Simulation summary

[DFT-PBEsol] Ca3SnF2 (Cmcm), -0.8% biaxial strain parallel to (001): lowest zone-center optical phonon frequency (negative if imaginary) = 44.52 cm^-1
[DFT-r2SCAN] RbKPdBr4 (Pmmm), shear strain of +2.25% between the [001] and [100] directions: lowest zone-center optical phonon frequency (negative if imaginary) = 49.27 cm^-1, mean electronic dielectric constant ε_∞ = 2.895, orientationally averaged refractive index in the long-wavelength limit = 1.702
[DFT-PBEsol] BaMg2Cu2 (I4/mmm), -0.75% uniaxial strain parallel to [001]: lowest zone-center optical phonon frequency (negative if imaginary) = 95.15 cm^-1
[DFT-HSE06] Rb2TeS2 (Cmc2_1): lowest zone-center optical phonon frequency (negative if imaginary) = 40.04 cm^-1
[DFT-PBEsol] CuBi2MnO6 (C2/m) (remark: not the ground state): lowest zone-center optical phonon frequency (negative if imaginary) = -40.62 cm^-1
[DFT-PBEsol] Cs2NaSbSe4 (I-42m): lowest zone-center optical phonon frequency (negative if imaginary) = 35.29 cm^-1, mean electronic dielectric constant ε_∞ = 4.934, orientationally averaged refractive index in the long-wavelength limit = 2.221, birefringence (n_e − n_o) = 0.005
[DFT-PBEsol] Ba2BiTaO6 (R-3), +2% biaxial strain in the (10-10) plane: lowest zone-center optical phonon frequency (negative if imaginary) = 56.62 cm^-1, mean electronic dielectric constant ε_∞ = 5.710, orientationally averaged refractive index in the long-wavelength limit = 2.390
[rVV10] ZrHf2SSe5 (P3m1): lowest zone-center optical phonon frequency (negative if imaginary) = 18.19 cm^-1